Compound  Symmetry  Functional  Complexity factor of the electrons in HSE06  Electron mass in HSE06, in the lightest direction [mₑ]  Electron mass in HSE06, in the heaviest direction [mₑ]  Least vertical distance from the electrons' band to the next, near its edge, in HSE06 [eV]  Assured complexity factor of the electrons in HSE06  Assured density-of-states mass of the electrons in HSE06 [mₑ]
Mg3WN4  Pmn2_1  HSE  1.8  1.14  2.86  0.10  1.4  2.46
CaSnO3  Pnma  HSE  1  0.37  0.42  2.62  1  0.39